Computed values

When the 2D heterostructure CdBr<sub>2</sub>/In2Se3-down is calculated with HSE06 with r2SCAN's spin-orbit shift, the computed bandgap of the bottom layer is 1.50 eV and the computed bandgap of the top layer is 4.38 eV.
When P-4m2 AlGaAs2(100) [zincblende (110)] on Fm-3m GeTe(100) is calculated with r2SCAN+rVV10 with HSE06 band edges, the band offset VBM(film) − VBM(substrate) is -0.883 eV and the band offset CBM(film) − CBM(substrate) is 0.585 eV.